Crystal  Space group  Case  Method  Remark  Result
breakdown of SiH3CH2CHCH2 already adsorbed on Co/Si-terminated CoSi2(110) into CH2CHCH2* and SiH3*  -  -  harmonic transition-state theory on optB88-vdW//rev-vdW-DF2  the same calculation in rev-vdW-DF2 missed its lab check on barriers; the path may rise further; it probably has a faster way to split; only an estimate, as no saddle converged  log10 of the rate constant of the forward reaction in s⁻¹ at 200 °C -0.4; log10 of the rate constant of the forward reaction in s⁻¹ at 300 °C 1.7; log10 of the rate constant of the forward reaction in s⁻¹ at 400 °C 3.3; 300 °C reverse rate constant per site at unit coverages, log10(k/s⁻¹) -0.4; log10 of the reaction probability per gas-surface collision at 300 °C -4.0
α-Ga2O3 (R-3c) with 1.56 % of the Ga atoms substituted by Ta, i.e. 6.5×10²⁰ Ta per cm³  -  periodic neutral dopants, r2SCAN lattice of the undoped material, dopant site symmetry 1, SOC not included  DFT (r2SCAN)  not checked against measurements; another form is close in energy, and other methods may prefer it  average energy of the lowest majority-spin Ta d-like level in the conduction band referenced to the VBM 4.02 eV; E_min(Ta d, majority spin, CB) − E_VBM 4.02 eV; upper band edge of the lowest majority-channel Ta d state in the conduction band relative to the VBM 4.02 eV; electron occupancy of the lowest spin-up (majority) Ta d level in the conduction band 100 %; Ta contribution to the lowest Ta d level in the conduction band, majority-spin channel 75 %
otherwise H-terminated diamond (110) surface  -  reaction H(g) + CH3* → CH2* + H2(g) (abstraction by a radical) at a surface C atom, neighbouring C atom carrying H, lateral cell area 1.07 nm²  r2SCAN+rVV10  this method missed its lab check on barriers  activation energy from the adsorbed state 0.13 eV; ΔETS with reactants at infinite separation as reference -0.05 eV; reverse barrier from the adsorbed products 0.62 eV; effective energy barrier including the desorption step (largest climb from any state to any later state) 0.13 eV
polar orthorhombic HfO2  Pca21  (La_Hf + Ta_Hf) complex, lowest-energy structure taken separately for each charge  hybrid DFT (HSE06)  the supercell may bias an open shell's anisotropy; not checked against measurements  formation enthalpy change ΔHf of the defect (q = -1, EF = E_VBM) at -1.5% hydrostatic volumetric strain 275 meV; formation enthalpy change ΔHf of the defect (q = -1, EF = E_VBM) at +1.5% hydrostatic volumetric strain -259 meV; formation energy at -2% (001) biaxial strain relative to the unstrained crystal, charge state -1, Fermi level at the valence band maximum 457 meV; formation energy at +2% (001) biaxial strain relative to the unstrained crystal, charge state -1, Fermi level at the valence band maximum -448 meV; change in defect formation energy at -1% strain under uniaxial stress along [100], charge state -1, Fermi level at the VBM 57 meV; change in defect formation energy at +1% strain under uniaxial stress along [100], charge state -1, Fermi level at the VBM -57 meV
a single Cr adatom on Al(100)  -  -  DFT (PBEsol)  the same calculation in r2SCAN+rVV10 missed its lab check on barriers  hopping barrier along the easiest diffusion direction 0.767 eV; energy barrier for the exchange mechanism with a surface atom 0.139 eV
α-cristobalite SiO2(101) with 4.9 single silanols per nm²  -  Sr atom (bonded to 10 C, and to 2 O of the surface) of intact adsorbed Sr(C5Me5)2, coverage 0.61 per nm²  PBEsol ΔSCF on r2SCAN+rVV10 geometries  its lab check passed, but had no case like this; its calibration, in a metal, may not carry over; at best metastable, as a reacted form is lower  Sr 3d5/2 BE (vs. E_vac of the adsorbate-free surface, one-point calibration to experiment) 138.38 eV
(110)-oriented silicon with hydrogen surface termination outside the reaction site  -  band of the Si-H stretch of SiH bonded to three Si (3 modes per cell) beside the reacting site before the step SiHCl3(g) → SiHCl2* + Cl* (at two bonded surface atoms (bare Si and bare Si)), computational cell 1.3 nm² in area  r2SCAN+rVV10  -  lowest harmonic frequency in the band 2134 cm^-1; harmonic frequency ω of the band's highest-frequency mode 2157 cm^-1
a bilayer of α-In2Se3-type Al2Se3 (fourfold side down) in AbBcA CaAbC stacking  -  sites lettered from the bottom, anions in capitals  HSE06 on r2SCAN+rVV10 geometries  not checked against measurements  Ev relative to the top-surface vacuum level (maximum at k = 0.24 × ΓM from Γ) -7.111 eV; layer-projected weight of the valence band maximum (VBM) on layer 1 from the bottom 0.00 %; layer-projected weight of the valence band maximum (VBM) on layer 2 from the bottom 100 %; vacuum-aligned CBM at M (top-side vacuum reference) -6.687 eV; fraction of the CBM probability density in layer 1 from the bottom 100 %; fraction of the CBM probability density in layer 2 from the bottom 0.00 %
6-layer MoS2 stacked as AbA BcB CaC AbA BcB AbA (anion sites upper case, cation sites lower case)  -  atomic planes listed from the bottom, A/B/C for anions and a/b/c for cations  rev-vdW-DF2 with spin-orbit coupling  not checked against measurements  fraction of the CBM probability density in layer 5 from the bottom 2 %; fraction of the CBM probability density in layer 6 from the bottom 0.00 %
bare Cu(111) slab  -  Hf atom (bonded to 4 O, and to 2 Cu of the surface) of intact adsorbed Hf(OtBu)4, surface coverage 0.67 nm⁻²  r2SCAN ΔSCF on r2SCAN+rVV10 geometries  not checked against measurements; less sure for a transition metal in a compound  core-level Hf 4f7/2 binding-energy shift (relative to Hf bonded to 4 O in gaseous Hf(OtBu)4, after adding the adsorbate-free surface's work function) -0.25 eV; initial-state part of the Hf 4f7/2 shift (relative to Hf bonded to 4 O in gaseous Hf(OtBu)4, after adding the adsorbate-free surface's work function) 1.87 eV; final-state (screening) part of the Hf 4f7/2 shift (relative to Hf bonded to 4 O in gaseous Hf(OtBu)4, after adding the adsorbate-free surface's work function) -2.12 eV
Cl diffusion along the coincidence interface of Cu(111) with bcc Ta(110)  -  14:10 surface cells in registry, relative rotation 10.2°, tantalum strained by 3.1% and -2.7%  DFT (r2SCAN)  this method missed its lab check; an idealized interface  energy difference between substitutional Cl and the most stable state of Cl there 0.39 eV; substitutional chlorine–copper vacancy pair energy relative to the most stable chlorine state there 0.00 eV; Cl interstitial(cy) energy relative to the Cl ground-state configuration there 0.69 eV
diamond-cubic Ge  Fd-3m  point defect Pt_Ge, at the measured lattice, charge +1, spin 1/2, about C3v symmetry, nucleus: Ge with 4 Ge at 2.45 Å, 7.97 Å from the atom with the most spin, mean of 3 alike  hybrid DFT (HSE06)  sensitive to the k-mesh  site spin magnetisation (Voronoi-cell integration) 0.012 electrons; local s-channel spin population (PAW-sphere projection) 0.002 electrons; p-projected spin magnetization within the atom's PAW sphere 0.005 electrons
SiO2/4H-SiC(11-20) structure after nitridation  -  C atom (bonded to 4 Si at 1.86 to 1.93 Å; 3.7 Å from the defect's centre; 3.8 Å into the 4H-SiC from the interface) at interstitial H (charge -1; 6.8 Å into the 4H-SiC from the interface) in a stack  r2SCAN ΔSCF on HSE06 geometries  atoms' shifts narrowly missed their lab check; one small model of the interface  C 1s XPS peak shift toward higher binding energy relative to the mean line inside defect-free 4H-SiC -0.59 eV
isolated Na adatom on the bare InAs(110) surface  -  -  transition-state theory on r2SCAN+rVV10  this method missed its lab check on barriers  jump rate per path in the next-easiest direction after the easiest at 25 °C 130 s⁻¹; jump rate per path in the next-easiest direction after the easiest at 100 °C 16000 s⁻¹; jump rate per path in the next-easiest direction after the easiest at 250 °C 3.8e+06 s⁻¹; jump rate per path in the next-easiest direction after the easiest at 400 °C 7.9e+07 s⁻¹
a free-standing (001) film of 6 cation layers cut from tetragonal (P42/nmc) Hf0.5Zr0.5O2  -  indexed on a 3.6 × 3.6 × 5.2 Å cell, Hf and Zr in alternate planes, at -1.5% biaxial strain, bare  r2SCAN+rVV10  not checked against measurements; it may have no barrier to the lower form; only metastable  surface stress component parallel to the 4.99 Å lattice vector (positive = tensile) 2.97 N/m; surface stress τ transverse to the 4.99 Å unit-cell edge (τ > 0 tensile) 3.04 N/m; surface shear stress magnitude along the 4.99 Å cell vector 5.94 N/m
Al1 Ni1  Pm-3m  Y diffusing by the vacancy mechanism, substituting for Al, as a complex with a vacant Al site  DFT (r2SCAN)  this method missed its lab check  activation energy of diffusion at a fixed vacancy concentration 1.63 eV
bare m-ZrO2(-111) surface  -  etch step *OH + *OH → *O + H2O(g) (H2O forming from OH and a neighbouring OH; once the site has reacted with 2 HF), periodic surface cell, 1.33 nm² in area  transition-state theory on HSE06-D3(BJ)//r2SCAN+rVV10  not checked against measurements; the initial surface may have a lower form; the products lie above the transition state  log10 of the barrier-crossing rate constant in s⁻¹ at 25 °C -13.2; log10 of the barrier-crossing rate constant in s⁻¹ at 250 °C -1.8; log10 of the barrier-crossing rate constant in s⁻¹ at 600 °C 4.3
monoclinic-phase (001) HfO2 on top of a-SiO2  -  O atom (bonded to 1 Si at 1.62 Å and 2 Hf at 2.08 to 2.48 Å; 2.8 Å from the defect's centre; 0.2 Å into the monoclinic HfO2 from the interface) at an O vacancy (charge 0; 0.6 Å into the amorphous SiO2 from the interface) in a stack  PBEsol ΔSCF on HSE06 geometries  atoms' shifts narrowly missed their lab check; one small model of the interface  O 1s core-level shift relative to the same atom in the defect-free structure -0.06 eV; ΔEB^initial(O 1s) vs. the same atom without the defect -0.01 eV; O 1s chemical shift due to final-state effects, relative to the same atom in the defect-free system -0.05 eV
hexagonal GaN  -  (In_Ga + Vac_N) complex, q = +2, S = 1/2, approximate Cs symmetry  hybrid DFT (HSE06)  -  combined contribution of all gallium atoms to the net spin magnetisation 0.36 electrons; combined contribution of all indium atoms to the net spin magnetisation 0.25 electrons; combined contribution of all nitrogen atoms to the net spin magnetisation 0.39 electrons
beta-Ga2O3  -  (Li_Ga + N_O) complex, charge +2, at a 3-fold site of O and a 4-fold site of Ga, C1 symmetry, atom: the defect's Li, with 4 O, 1 N and 1 Ga as neighbours  DFT (r2SCAN)  -  on-site force constant along the stiffest axis (all other atoms fixed) 11.2 eV/Å²; on-site IFC (intermediate axis, other atoms fixed) 7.88 eV/Å²; on-site force constant along the softest direction (all other atoms fixed) 2.06 eV/Å²
4H-SiC  -  (Be_Si + Sc_Si) complex, 4H polytype, charge 0, spin 1/2, on the quasi-cubic site of Si and the quasi-cubic site of Si, about C1 symmetry, nucleus: C with 4 Si at 1.88 to 1.89 Å, 2.88 Å from the atom with the most spin  r2SCAN on HSE06 geometries  in a test radical the isotropic part was over 25% off the all-electron value  carbon-13 contact hyperfine coupling 14.4 MHz; dipolar ¹³C hyperfine coupling constant T (A∥ = a_iso + 2T) 3.97 MHz
zinc-blende SiGe  F-43m  point defect Hg_Si, an ordered alloy, charge -1, spin 1/2, about Cs symmetry, nucleus: Ge with 3 Si at 2.37 to 2.38 Å and 1 Hg at 2.63 Å, with the most spin  r2SCAN on HSE06 geometries  sensitive to the k-mesh  site spin magnetisation (Voronoi-cell integration) 0.263 electrons
bare amorphous InGaZnO4  -  band of the Ga-C stretch of CH3 bonded to Ga (one mode per cell) at the reacting site before the step AlMe2* → AlMe* + Me* (earlier: AlMe3 monomer dissociates at its bond to Me), 1.2 nm² cell  r2SCAN+rVV10  one small patch, and a learned potential made the glass  mean length of the bonds involved in the stretch 1.942 Å; Cartesian harmonic force constant k coupling the two atoms along their bond 12.5 eV/Å²
the reaction SiH3N(CH3)2* → SiH2N(CH3)2* + H* on Ru/Si-terminated CsCl-type RuSi(110) precovered with 7.2 Cl per nm²  -  0.97 nm² cell  harmonic transition-state theory on r2SCAN+rVV10//rev-vdW-DF2  the same calculation in rev-vdW-DF2 missed its lab check on clean surfaces' barriers; the barrier may be too high, as the path starts above the reactants' lowest state; the surface itself rearranges; the layer rearranges into a higher form than its reference, and a lower one may exist; may be too fast, as any rise to the separated fragments isn't counted  log10 of the unblocked reaction probability per gas-surface encounter at 300 °C (no blocking by the layer) 0.0